DFT results

1. RuCp2 adsorbed on GaN(0001), with three F for every four top Ga atoms, 0.95 intact molecules per nm²: HSE06-D3//r²SCAN+rVV10 (remark: not checked against measurements; the slab has an unscreened polarization field; a bond of the surface opens) E_slab+ads − E_slab − E_ads,free -1.72 eV
2. HI adsorbed on Ru(0001) precovered with 1.9 (MeCp) per nm², 1.59 nm² cell: optB88-vdW//rev-vdW-DF2 (remark: the same calculation in rev-vdW-DF2 missed its lab check on clean surfaces) chemisorption or physisorption energy (negative if bound) -0.76 eV
3. Ir(CH2CHCH2)3 on the (111) surface of iridium precovered with 5.0 CH3C species per nm², lateral cell area: 1.61 nm²: rev-vdW-DF2 (remark: this method missed its lab check on clean surfaces) chemisorption or physisorption energy (negative if bound) -0.63 eV
4. MoI4 adsorbed on Zn-precovered Mo(110) with 14.3 Zn atoms per nm², lateral cell area: 1.12 nm²: optB88-vdW//rev-vdW-DF2 (remark: the same calculation in rev-vdW-DF2 missed its lab check on clean surfaces) chemisorption or physisorption energy (negative if bound) -2.94 eV
5. adsorbed CO on fluorinated bixbyite-phase In2O3(111) with an F density of 10.1 nm⁻², 0.56 intact molecules per nm²: r²SCAN+rVV10 (remark: not checked against measurements; one of several forms of this termination) E_slab+ads − E_slab − E_ads,free -0.59 eV
6. MoOCl* on Mo3Si(110) (Si-terminated) with 11.8 O per nm² pre-adsorbed, lateral cell area: 1.35 nm²: rev-vdW-DF2 (remark: this method missed its lab check on clean surfaces; the surface itself rearranges; the layer rearranges into a higher form than its reference, and a lower one may exist; the layer has a lower arrangement that the search missed) chemisorption or physisorption energy (negative if bound) -4.85 eV, change in adsorbate binding energy from the clean surface (positive = weakened, negative = strengthened) 0.36 eV